| Crystal | Case | Functional | Remark | Lower limit of log_10[R_uptake(Ru(0001))/R_uptake(SiOCH)] at 150 °C | Upper limit of log10 of the uptake rate on Ru(0001) over that on SiOCH at 150 °C |
|---|---|---|---|---|---|
| bare Ru(0001) vs. methylated a-SiO2 as a SiOCH model (2.8 nm⁻² Si-CH3, 1.4 nm⁻² OH) | initial uptake of RuO4 after the inhibitor butylphosphonic acid (100 Pa; a full layer wherever it stays), 10 Pa precursor partial pressure | transition-state theory on optB88-vdW//r2SCAN+rVV10 (no better than guessing on published processes) | r2SCAN+rVV10 missed its lab check on sticking probabilities; first steps on ideal surfaces, not a film's selectivity; one patch of a glass that a learned potential made; the limits are for a further step that takes 1 s or no time; the slab may have a lower form; this approach missed its lab check on selectivity; uptake on Ru(0001) may be too low; uptake on SiOCH may be too low | 1.8 | 9.5 |